According to DFT-PBEsol, Hf₃B₄ (Immm, #71) has a D_calc of 12.05 g cm⁻³, a decomposition energy ΔEd (compound minus competing phases) of 21 meV per atom and a DOS(EF) of 0.34 per eV per atom. At the r2SCAN+rVV10 level, Pd₂Cu₅ (Cmmm, #65) shows an atomic volume of 12.4 Å³/atom. At the DFT-HSE06 level, Li₄Ni₃Sn₅O₁₆ (P1, #1) shows a maximum atomic magnetic moment μ_max of 1.69 μ_B, a μ0M of 0.00 T and an energy by which FM order is favored over the best competing order of -2 meV per magnetic atom. According to DFT-r2SCAN, the (022̄1) surface of PrMg₂Ni₈Pd (R3̄m, #166) has a specific surface energy of 1.74 J/m². At the PBEsol+U+V (U and V by linear response) level, Th2S3-type titanium(III) oxide (element: Ti) shows a highest PBEsol+U+V on-site magnetic moment of 0.00 μ_B. According to DFT-r2SCAN, Y₄ThN₅ (C2/m, #12) has a computed bandgap of 0.00 eV. At the HSE06 with spin-orbit coupling where it matters, at 300 K level, dicalcium silicate (Pbam, #55) shows a m*_DOS,e (HSE06) of 0.53 mₑ. According to DFT-PBEsol, Y₁₅Ag₁₆SbSe₃₂ (P1, #1) has a modulus of rigidity (G) of 25 GPa and an E of 65 GPa. At the r2SCAN+rVV10 level, NaCuTe (P4/nmm, #129) shows an elongation of the Wulff shape of 1, a flatness of the crystal's equilibrium form of 1.28, a percentage of total facet area from the dominant form in the equilibrium morphology of 49 %, a Wulff-averaged surface energy of 0.38 J/m², an E_f of a 5 nm nanoparticle of -0.500 eV/atom and a sphericity (Wulff construction) of 0.92. At the DFT-r2SCAN level, the (111) surface of TiPt₁₂In₃ (Im3̄m, #229) shows an E_vac − EF of 5.07 eV. At the DFT-r2SCAN level, V3CSe (Cmcm) shows a D_calc of 6.43 g cm⁻³, a decomposition energy ΔEd (compound minus competing phases) of 239 meV per atom, a cohesive energy of 5.36 eV/atom and a DOS(EF) of 0.65 per eV per atom. According to DFT-r2SCAN, Ta₄Cu₃ (P6/mmm, #191) has a net spin moment of 0.00 Bohr magnetons per atom.